First-principles data

We ran OFR2 on monoclinic GaSbO₄ (P2/c) and found that its volume is 10.6 Å³ per atom.